formula  system  functional  remark  result
reaction Si2Cl6* → 2 SiCl3* on Ni-terminated δ-Ni2Si(100) (axes b < a < c) precovered with 3.8 CO per nm²  1.05 nm² cell  harmonic transition-state theory on RPBE//rev-vdW-DF2  the layer rearranges into a higher form than its reference, and a lower one may exist; DFT didn't follow the whole path; may be too fast, as any rise to the separated fragments isn't counted; the reactant is unbound in this method, so this means little  log10 of the forward rate coefficient in s⁻¹ at 200 °C -15.2; log10 of the forward rate coefficient in s⁻¹ at 300 °C -10.4; log10 of the forward rate coefficient in s⁻¹ at 400 °C -7.0
Ge(001)-(2×1):Cl surface, apart from the reacting sites  reaction CH3* + H* → CH4(g) (recombinative desorption) at the two atoms of one dimer (Ge-CH3 and Ge-H), 2.56 nm² cell  r2SCAN+rVV10  -  TS distance between the C and H atoms that become bonded 1.51 Å; TS bond length of the Ge–C bond that is cleaved 2.16 Å; TS bond length of the Ge–H bond that is cleaved 1.91 Å; lower bound on the imaginary frequency of the transition state 1309 cm⁻¹